We ran CHGNet 0.3.0 (machine-learned potential) on NaLaZr2O6 (space group Pmma) (+3.6% biaxial strain in the (010) plane) and found that its volume per atom is 14.5 Å³/atom.

We ran PBE on CuMnTe2 (space group R-3m) and found that its magnetic moment per atom is 1.01 μB per atom.